Q: What does PBEsol give for a neutral Ag vacancy in Ni4AgAl5 in P4/mmm (40-atom cell)?
A: The DOS within ~0.4 eV of E$_{F}$ is 0.377 states/eV per atom.

Task: estimate the optB88-vdW result for Au$_{2}$Ag$_{7}$ in P$\bar{6}$2m.
Answer: DOS within ~0.4 eV of E$_{F}$ 0.268 states/eV per atom

Task: estimate the EV93 result for a neutral Mg vacancy in Mg2BiO4 in I41/amd (28-atom cell).
Answer: DOS within ~0.4 eV of E$_{F}$ 0.182 states/eV per atom

Task: estimate the HISS result for NiZn$_{6}$ in Cmcm.
Answer: DOS within ~0.4 eV of E$_{F}$ 0.195 states/eV per atom

Q: What does SOGGA11 give for La$_{2}$Cu$_{2}$P$_{3}$ in P$\bar{1}$?
A: The DOS within ~0.4 eV of E$_{F}$ is 0.166 states/eV per atom.

Q: What does PBEsol give for substitutional Ta on the Nb site (Ta$_\text{Nb}$) (site 1 of 2) in Nb$_{4}$W$_{5}$Mo in P4/mmm (with 6.25% tantalum)?
A: The DOS within ~0.4 eV of E$_{F}$ is 0.550 states/eV per atom.

Q: What does LDA give for Ag substituting for Ge in PdNiGe in P4/nmm (1 in 8)?
A: The DOS within ~0.4 eV of E$_{F}$ is 0.364 states/eV per atom.

Task: estimate the PBEsol result for substitutional vanadium on the Mn site in MnCoGe in P6$_{3}$/mmc (with 8.33% vanadium) (remark: doubtful).
Answer: DOS within ~0.4 eV of E$_{F}$ 0.817 states/eV per atom, DOS spin polarization near E$_{F}$ -11.85 %, cell spin magnetic moment 30.95 μB and highest spin magnetic moment among all atomic sites 2.646 μB

Task: estimate the r2SCAN result for substitutional Cd on the Al site (Cd$_\text{Al}$) in Nb$_{2}$Mo$_{2}$AlC$_{3}$ in P6$_{3}$/mmc (with 16.7% cadmium).
Answer: DOS within ~0.4 eV of E$_{F}$ 0.416 states/eV per atom

Q: What does r2SCAN give for substitutional Ru on the Cu site (Ru$_\text{Cu}$) in Nb$_{3}$Mo$_{3}$CoCu in R3 (1-in-4 replacement)?
A: The DOS within ~0.4 eV of E$_{F}$ is 0.896 states/eV per atom, the DOS spin polarization near E$_{F}$ is 8.96 %, the cell spin magnetic moment is 7.66 μB and the highest spin magnetic moment among all atomic sites is 1.569 μB.

Q: What does AM05 give for δ-Cr?
A: The DOS within ~0.4 eV of E$_{F}$ is 0.836 states/eV per atom.

Q: What does r2SCAN give for neutral La on the Rh site (La$_\text{Rh}$) (site 2 of 2) in LaRh$_{2}$P$_{2}$ in P3$_{2}$21 (30 atoms/cell)?
A: The DOS within ~0.4 eV of E$_{F}$ is 0.491 states/eV per atom.

Task: estimate the LDA result for Zn substituting for Ni in Sc3Ru2Ni in P4/mmm (1 in 4).
Answer: DOS within ~0.4 eV of E$_{F}$ 0.522 states/eV per atom

Q: What does HSE06 give for a neutral missing Y atom (v$_\text{Y}$) in YRu$_{2}$GeP in I4mm (25 atoms/cell)?
A: The DOS within ~0.4 eV of E$_{F}$ is 0.320 states/eV per atom.

Task: estimate the PBEsol result for substitutional Te on the Sb site (Te$_\text{Sb}$) (site 1 of 4) in Al$_{6}$NAsSb$_{4}$ in C2 (with 12.5% tellurium).
Answer: DOS within ~0.4 eV of E$_{F}$ 0.144 states/eV per atom

Q: What does vdW-DF2 give for a neutral missing Pt atom (v$_\text{Pt}$) in Ti$_{3}$PtSi$_{4}$ in Pm (32 atoms/cell)?
A: The DOS within ~0.4 eV of E$_{F}$ is 0.607 states/eV per atom.

Task: estimate the HSE06 result for a neutral Ru vacancy in V5RuSi2 in P-4m2 (32-atom cell).
Answer: DOS within ~0.4 eV of E$_{F}$ 0.463 states/eV per atom

Task: estimate the PBEsol result for substitutional Rh on the Ir site (Rh$_\text{Ir}$) in A15 Ti$_{3}$Ir (1-in-8 replacement).
Answer: DOS within ~0.4 eV of E$_{F}$ 1.321 states/eV per atom

Q: What does LDA give for substitutional Pt on the Co site (Pt$_\text{Co}$) (next to 4 Co, 4 Ru and 4 Ta) in Ta$_{2}$Ru$_{3}$Co$_{3}$ in P$\bar{4}$m2 (1-in-12 replacement)?
A: The DOS within ~0.4 eV of E$_{F}$ is 1.085 states/eV per atom.

Task: estimate the OFR2 result for TaNbWMo in F$\bar{4}$3m.
Answer: DOS within ~0.4 eV of E$_{F}$ 0.758 states/eV per atom

Task: estimate the r2SCAN result for a neutral missing Y atom (v$_\text{Y}$) in Y$_{3}$GaN in Pm$\bar{3}$m (40 atoms/cell).
Answer: DOS within ~0.4 eV of E$_{F}$ 0.349 states/eV per atom

Task: estimate the BEEF-vdW result for substitutional Mo on the Os site (Mo$_\text{Os}$) in Os$_{2}$B$_{3}$ in P6$_{3}$/mmc (1-in-16 replacement).
Answer: DOS within ~0.4 eV of E$_{F}$ 0.190 states/eV per atom

Q: What does PBEsol give for a neutral missing Mo atom (v$_\text{Mo}$) in NbWMo$_{2}$Si$_{8}$ in I4/mmm (24 atoms/cell)?
A: The DOS within ~0.4 eV of E$_{F}$ is 0.288 states/eV per atom.

Task: estimate the PBEsol result for a neutral V vacancy (site 1 of 4) in V6WGe in Amm2 (32-atom cell).
Answer: DOS within ~0.4 eV of E$_{F}$ 0.987 states/eV per atom

Q: What does r2SCAN+SOC give for Ta$_{3}$Nb$_{2}$TiC$_{6}$ in P1?
A: The DOS within ~0.4 eV of E$_{F}$ is 0.318 states/eV per atom.

Task: estimate the HSE06 result for a neutral missing Te atom (v$_\text{Te}$) (site 3 of 6) in TiMo$_{3}$Se$_{2}$Te$_{6}$ in P3m1 (36 atoms/cell).
Answer: DOS within ~0.4 eV of E$_{F}$ 0.194 states/eV per atom

Task: estimate the PBEsol result for Ta7Ru6B8 in P6/m.
Answer: DOS within ~0.4 eV of E$_{F}$ 0.390 states/eV per atom

Task: estimate the PBEsol result for substitutional Pt on the Au site (Pt$_\text{Au}$) in Mg$_{3}$Au$_{2}$Zn in P4/mmm (1-in-16 replacement).
Answer: DOS within ~0.4 eV of E$_{F}$ 0.279 states/eV per atom

Q: What does HSE06 give for neutral Au on the Co site (Au$_\text{Co}$) in Hf$_{5}$Co$_{2}$Au in I4/mcm (32 atoms/cell)?
A: The DOS within ~0.4 eV of E$_{F}$ is 0.638 states/eV per atom.

Task: estimate the SG4 result for Nb$_{10}$Mo in C2/m.
Answer: DOS within ~0.4 eV of E$_{F}$ 1.313 states/eV per atom

Task: estimate the r2SCAN result for neutral Pt on the Si site (Pt$_\text{Si}$) in ScPt$_{5}$Si in P4/mmm (28 atoms/cell).
Answer: DOS within ~0.4 eV of E$_{F}$ 0.483 states/eV per atom

Task: estimate the HSE06 result for Nb13Au3 in Pmmm.
Answer: DOS within ~0.4 eV of E$_{F}$ 0.829 states/eV per atom